Simulation summary

Compound, Space group, System, Theory, Remark, Change in the work function from the clean surface's [eV]
Co (cobalt), "Fm-3m, No. 225", "atomic H adsorbate on the (111)-oriented surface, H* on the hcp site in the middle of the terrace (CN = 3 to terrace Co), one adsorbate per 7.3 Å step length, non-reconstructed (332) vicinal slab, 11.3 Å terraces, close-packed B-step with a triangular microfacet", DFT-PBEsol, converged only to about 0.04 eV, 0.00
Mo, Im-3m, "solute Pt on the (110) surface, unreconstructed, with the step along [1-11], on the vicinal (5 4 -1) surface with terraces 11.5 Å wide, one Pt per 8.1 Å of step, with Pt in place of a step-edge Mo atom", DFT-PBEsol, converged only to about 0.04 eV, 0.05